DFT results

aqueous Si–Cl bond breaking by H2O with HF as promoter in SiH<sub>2</sub>(SiH<sub>3</sub>)–Cl (cluster model for Si following halogen-based etching) (plus 3 explicit H2O, etchant conc. 1 M, proceeding associatively) was studied in ωB97M-V/SMD//B3LYP-D4 (remark: this method missed its lab check), where its Gibbs energy of the reactant complex relative to the separated reactants (25 °C) equals 27.5 kJ/mol, its Gibbs energy of the intermediate relative to the separated reactants (adduct, 25 °C) equals 21.6 kJ/mol, its Gibbs energy of the second transition state relative to the separated reactants (Si-Cl breaks and H transfer, 25 °C) equals 31.2 kJ/mol and its Gibbs energy of the product complex relative to the separated reactants (25 °C) equals 13.2 kJ/mol. the Si–H oxidation reaction between SiH<sub>2</sub>F-H and CH3C(O)OOH in water (3 extra explicit H2O, [etchant] = 1 M, multistep oxidation pathway) was studied in LC-ωPBE-D3(BJ)/SMD//B3LYP-D4 (remark: this method missed its lab check), where its Gibbs energy of the reactant complex relative to the separated reactants (25 °C) equals 21.3 kJ/mol, its Gibbs energy of the first transition state relative to the separated reactants (Si-O forms and H transfer, 25 °C) equals 36.2 kJ/mol, its Gibbs energy of the intermediate relative to the separated reactants (adduct, 25 °C) equals 34.8 kJ/mol, its Gibbs energy of the second transition state relative to the separated reactants (H-O forms, Si-H breaks, O-O breaks and H transfer, 25 °C) equals 102.5 kJ/mol and its Gibbs energy of the product complex relative to the separated reactants (25 °C) equals -428.0 kJ/mol. Within r2SCAN-D4/SMD//B3LYP-D4, the Si-N hydrolysis reaction, assisted by H<sub>2</sub>PO<sub>4</sub>⁻, in aqueous etching of silicon nitride (modeled as a Si(NHSiH<sub>3</sub>)<sub>2</sub>F-NHSiH<sub>3</sub> cluster) (plus 3 explicit H2O, etchant conc. 1 M, proceeding associatively) (remark: this method missed its lab check) is found to have a Gibbs energy of the reactant complex relative to the separated reactants (25 °C) of 23.6 kJ/mol, a Gibbs energy of the first transition state relative to the separated reactants (Si-O forms, 25 °C) of 40.0 kJ/mol, a Gibbs energy of the first intermediate relative to the separated reactants (adduct, 25 °C) of 28.8 kJ/mol, a Gibbs energy of the second transition state relative to the separated reactants (H transfer, 25 °C) of 32.4 kJ/mol, a Gibbs energy of the second intermediate relative to the separated reactants (adduct, 25 °C) of 30.4 kJ/mol and a Gibbs energy of the third transition state relative to the separated reactants (H transfer, 25 °C) of 32.4 kJ/mol. Within r2SCAN-D4/SMD//B3LYP-D4, the neutral hydrolysis of the Si–H bond of SiGe in aqueous media (cluster model: SiH<sub>2</sub>(GeH<sub>3</sub>)–H) (extra explicit H2O: 3, medium: pure water, mechanism: direct with no adduct) (remark: this method missed its lab check) is found to have a Gibbs energy of the reactant complex relative to the separated reactants (25 °C) of 22.5 kJ/mol, a Gibbs energy of the transition state relative to the separated reactants (Si-O forms, Si-H breaks and 4 H transfers, 25 °C) of 112.2 kJ/mol and a Gibbs energy of the product complex relative to the separated reactants (25 °C) of -38.0 kJ/mol. the oxidation of the Ge-H bond in the SiGe cluster model Ge(SiH<sub>3</sub>)<sub>3</sub>-H by aqueous peracetic acid (3 additional explicit water molecules, 1 M etchant, single-step oxidation) was studied in r2SCAN-D4/SMD//B3LYP-D4 (remark: this method missed its lab check), where its Gibbs energy of the reactant complex relative to the separated reactants (25 °C) equals 26.6 kJ/mol, its Gibbs energy of the transition state relative to the separated reactants (Ge-O forms, H-O forms, Ge-H breaks and O-O breaks, 25 °C) equals 65.3 kJ/mol and its Gibbs energy of the product complex relative to the separated reactants (25 °C) equals -324.3 kJ/mol. the aqueous cleavage of the Ga-O bond of [Ga(OH)3-OSi(OH)3]⁻ (a cluster model of a silicate of Ga) by HF with H3O⁺ (reactants plus 3 explicit H2O, preformed etchant complex conc. 1 M, incoming group attaches to the metal first) was studied in LC-ωPBE-D3(BJ)/SMD//B3LYP-D4 (remark: this method missed its lab check; includes the metal's uptake of water; the metal may hold too few waters; forms with a further bridge, which can be much lower, were left out), where its Gibbs energy of the reactant complex relative to the separated reactants (25 °C) equals -40.2 kJ/mol, its Gibbs energy of the first transition state relative to the separated reactants (Ga-F forms, 25 °C) equals -12.9 kJ/mol, its Gibbs energy of the first intermediate relative to the separated reactants (with the bond whole and a new group other than water on the metal, 25 °C) equals -49.7 kJ/mol, its Gibbs energy of the second transition state relative to the separated reactants (H transfer, 25 °C) equals -39.0 kJ/mol, its Gibbs energy of the second intermediate relative to the separated reactants (with the bond whole and a new group other than water on the metal, 25 °C) equals -39.0 kJ/mol and its Gibbs energy of the third transition state relative to the separated reactants (Ga-O breaks, 25 °C) equals -23.3 kJ/mol. Within PBE0-D3(BJ)/SMD//B3LYP-D4, the aqueous cleavage of the Ti-N bond of Ti(OH)3-NHTi(OH)3 (a cluster model of the oxidised surface of a nitride of Ti) by HO2⁻ (keeping its O-O bond) (microsolvated by 3 extra waters, 1 mol/L etchant, metal binds the entering ligand first) (remark: this method missed its lab check; includes the metal's uptake of water; the metal may hold too few waters; forms with a further bridge, which can be much lower, were left out) is found to have a Gibbs energy of the reactant complex relative to the separated reactants (25 °C) of -64.0 kJ/mol, a Gibbs energy of the first transition state relative to the separated reactants (Ti-O forms, 25 °C) of -34.8 kJ/mol, a Gibbs energy of the first intermediate relative to the separated reactants (with the bond whole and a new group other than water on the metal, 25 °C) of -49.6 kJ/mol, a Gibbs energy of the second transition state relative to the separated reactants (2 H transfers, 25 °C) of -40.3 kJ/mol, a Gibbs energy of the second intermediate relative to the separated reactants (with the bond whole and a new group other than water on the metal, 25 °C) of -59.3 kJ/mol and a Gibbs energy of the third transition state relative to the separated reactants (Ti-N breaks, 25 °C) of -61.3 kJ/mol. the aqueous cleavage of the Si-Si bond of Si(AsH2)(SiH3)(OH)-SiH3 (a cluster model of silicon with arsenic) by F⁻ (3 further explicit waters, etchant at 1 mol/L, associative path) was studied in ωB97M-V/C-PCM//B3LYP-D4 (remark: this method missed its lab check), where its Gibbs energy of the reactant complex relative to the separated reactants (25 °C) equals 24.1 kJ/mol, its Gibbs energy of the first transition state relative to the separated reactants (Si-F forms, 25 °C) equals 33.2 kJ/mol, its Gibbs energy of the intermediate relative to the separated reactants (adduct, 25 °C) equals 17.1 kJ/mol, its Gibbs energy of the second transition state relative to the separated reactants (Si-Si breaks and H transfer, 25 °C) equals 57.8 kJ/mol and its Gibbs energy of the product complex relative to the separated reactants (25 °C) equals -65.1 kJ/mol.